We ran HSE12s on IrV<sub>2</sub> (I4/mmm, tetragonal) and found that its V/N is 13.1 Å³ per atom.
We ran TASK on GaBP<sub>2</sub> (P-4m2, tetragonal) and found that its m<sub>e</sub>* is 0.25 m0.